compound  symmetry  system  functional  remark  magnetic moment [μ_B/atom]
orthorhombic CoFe5Ga2  Pbam  -  LAK  -  1.85
tetragonal Ir2Si2U  P4/nmm  -  r²SCAN  not the ground state; doubtful: the cell isn't fully relaxed  0.50
rhombohedral Ca6Eu  R-3  -  HSEsol  -  1.19
TiNiSi2  Pmmm  on the lattice of TiPtSi2  r²SCAN  -  0.00